DFT results

With r2SCAN+rVV10, we obtain for rhombohedral BaTiO₃ (11-20)/K₃P (10-10) an ideal work of separation (W_sep) of 0.467 J/m², a shortest interatomic distance across the interface of 2.64 Å and an interfacial dipole energy of 1.50 eV.
With r2SCAN+rVV10, we obtain for Hf₅Ge₃ (0001)/Nb₂AlC (0001) an ideal work of separation (W_sep) of 4.27 J/m², a shortest interatomic distance across the interface of 2.70 Å and a Φ(Hf₅Ge₃) − Φ(Nb₂AlC) of -0.576 eV.
Calculations on Fm-3m CaF2(110) on Pm-3m SrTiO3(110) with r2SCAN+rVV10 yield an ideal work of separation (W_sep) of 0.946 J/m², a shortest interatomic distance across the interface of 2.24 Å and an interfacial dipole energy of -1.41 eV.
In experiments on Bi4Ta2O11 (phase not stated), the density is 9.306 g/cm³ (from XRD lattice parameters). With DFT-r2SCAN, we obtain for Bi₄Ta₂O₁₁ (P-1, No. 2) a crystallographic density D_x of 9.22 g/cm3, an energy above the convex hull of competing phases of -2 meV/atom and a cohesive energy of the solid of 5.41 eV per atom.